DFT results

compound  symmetry  case  theory  remark  result
amorphous In-Ga-Zn-O (In:Ga:Zn = 1:1:4)  -  O atom (bonded to 4 Zn; 3.01 Å from the defect) at interstitial H (charge -1; as a hydroxyl; nearest metals In at 2.5 Å, Zn at 2.7 Å, Zn at 2.7 Å, Zn at 2.7 Å and Zn at 2.7 Å)  r2SCAN  not checked against measurements; a learned potential made the glass; metals trap two of the electrons, and in HSE06 such forms are almost never as stable as charge +1; includes a lasting rearrangement of the glass; without the cell's charged background, about 0.2 eV higher per unit of positive charge; with the core hole its sign may differ  initial-state oxygen 1s core-electron binding energy minus its mean value in the film without defects -0.30 eV; O 1s binding energy shift in the initial-state approximation, relative to the same atom without the defect -0.56 eV
amorphous In-Ga-Zn oxide (In:Ga:Zn = 5:1:6)  -  O atom (bonded to 1 In and 3 Zn; 3.29 Å from the defect) at interstitial H (charge -1; as a hydroxyl; nearest metals Zn at 2.4 Å, In at 2.6 Å, In at 2.8 Å, In at 2.9 Å and In at 3.1 Å)  HSE06 on r2SCAN geometries  such values missed their lab check; a learned potential made the glass; metals trap two of the electrons, and in HSE06 such forms are almost never as stable as charge +1; includes a lasting rearrangement of the glass  ¹⁷O quadrupolar coupling constant C_Q -1.34 MHz
aqueous cleavage of the Sn-O bond of Sn(CH3)(OH)2-OSn(OH)2CH3 (a cluster model of a tin-oxo resist) by HO2⁻ (keeping its O-O bond)  -  3 additional explicit H₂O, etchant at 1 mol L⁻¹, path starting with binding of the new group at the metal center  ωB97M-V/C-PCM//B3LYP-D4  this method missed its lab check; no saddle was found, so a constrained structure stands in for it; includes the metal's uptake of water; the metal may hold too few waters; forms with a further bridge, which can be much lower, were left out  Gibbs free energy of TS3 (Sn-O bond cleavage) relative to the separated reactants at 25 °C -23.0 kJ mol⁻¹
gas-phase ion-pair formation e⁻ + CH2(SiMe3)2 → (CH3)2SiCH2Si(CH3)3⁺ (rearranged) + CH3⁻ + e⁻  -  parent molecule: bis(trimethylsilyl)methane  B2GP-PLYP-D3(BJ)//ωB97X-D3(BJ)  not checked against measurements  0 K thermochemical limit for the reaction 9.61 eV
amorphous HfO2 with 6.7 OH per nm²  -  reaction C5H13O3Si* + H2 → C5H14O3Si + H* at a full inhibitor layer of trimethoxy(propyl)silane (bound by Si(nPr)(OMe)3 + H* → SiC5H13O2* + CH4O; 2.5 per nm²), 1.19 nm² cell  HSE06-D3(BJ)//r2SCAN+rVV10  r2SCAN+rVV10 missed its lab check on layers' densities and losses; a higher saddle may lie on the way; an approximate top, which may be no true saddle; an unconfirmed saddle; one patch of a glass that a learned potential made; the reference surface relaxed to a lower form; the saddle may be that of another motion  activation energy from the adsorbed state 1.56 eV; energy of the transition state with respect to the separated reactants 1.50 eV
gas-phase proton-transfer reaction PtCl2(CO)2 + HI → PtClI(CO)2 + HCl  -  -  ωB97X-D3(BJ)  -  reaction entropy change ΔS at 298 K and a pressure of 1 bar 2.8 J/(mol K); vibrational zero-point term in Δ_rH 1.5 kJ mol⁻¹
W  Im-3m, no. 229  free-standing 0.67 nm thick (110) film, slab of 3 atomic layers, ordered Cl adlayer (7 atoms/nm²) on the top surface, 300 K, transport along [1-1-1]  r2SCAN  not checked against measurements; the adsorbed atoms are so close that they probably repel and overlap  Sharvin conductance per unit width 8.92 G₀/nm; ballistic electrical conductance divided by cross-section area 1.03 ×10¹⁵ S/m²; ballistic conductance per unit area relative to bulk 1.23; σ/σ_bulk (same constant τ) 0.717; ballistic conductance ratio G/G_clean (same crystallographic direction) 0.764
Ir(111) + 1.0 O nm⁻² (terrace)  -  etch step *Ir + *O → IrO(g) (the Ir is an adatom, and takes O from the terrace), simulation cell with a 1.02 nm² cross-section parallel to the surface  RPBE//r2SCAN+rVV10  not checked against measurements; the open-shell product is less sure  product desorption energy 3.66 eV; E_des of the product from its lowest-energy adsorbed state found 5.00 eV
Hf single atom + V_Se(top) in free-standing 1H-MoSe2 monolayer  -  activated state for permeation through the membrane  r2SCAN+rVV10  the highest hop lies on one face, not in the crossing  deformation energy, E_def, of the 2D sheet 2.02 eV
SiH2Br* dissociation to SiH2* + Br* at the (110) surface of molybdenum  -  -  optB88-vdW//rev-vdW-DF2  not checked against measurements  energy of reaction with all species adsorbed separately -1.19 eV
cubic InP  F-43m, no. 216  In-site As (As_In)  r2SCAN+rVV10 with HSE06 band edges  -  (2+/+) charge transition level above the VBM 0.47 eV; (2+/+) charge transition level below the CBM 0.95 eV; (+/0) charge transition level above the VBM 0.85 eV; (+/0) charge transition level below the CBM 0.57 eV
amorphous Si3N4 with 4.3 NH2 and 4.3 NH per nm²  -  reaction [CHO2]* + Ru(tmm)(CO)3 → [CHO2]Ru(tmm)(CO)2* + CO (Ru(tmm)(CO)3 = tricarbonyl(trimethylenemethane)ruthenium) at a full inhibitor layer of HCOOH (bound by HCOOH + NH2* → CHO2* + NH3; 4.3 per nm²), less one molecule per cell,, 1.16 nm² cell  rev-vdW-DF2//r2SCAN+rVV10  not checked against measurements; its edge-sharing tetrahedra may be unusually reactive; one patch of a glass that a learned potential made; the slab has a lower form  energy of the transition state with respect to the separated reactants 1.08 eV; activation energy from the adsorbed state 1.61 eV; adsorbed-product state energy with respect to the isolated reactants 0.59 eV; reaction energy from the separated reactants to the separated products 0.79 eV